We ran r2SCAN+rVV10 on HgCaSi (No. 216) (temperature: 300) (remark: without scattering by electrons) and found that its lattice thermal conductivity in its best direction at 300 K by the Boltzmann equation in r2SCAN is 2.10 W/(m K), its mean lattice thermal conductivity with one isotope of each element at 300 K by the Boltzmann equation in r2SCAN is 2.15 W/(m K), its lattice thermal conductivity along a at 300 K by the Boltzmann equation in r2SCAN is 2.10 W/(m K), its lattice thermal conductivity along b at 300 K by the Boltzmann equation in r2SCAN is 2.10 W/(m K) and its lattice thermal conductivity along c at 300 K by the Boltzmann equation in r2SCAN is 2.10 W/(m K).